Task: estimate the PET-OMat-S (machine-learned potential) result for VHg₅Ag₂ [I4/mmm].
Answer: shear modulus (Hill average) 9.60 GPa, Young's modulus (Hill average) 27.28 GPa, elastic constant C11 66.60 GPa, elastic constant C12 55.80 GPa, elastic constant C13 51.98 GPa and elastic constant C33 64.69 GPa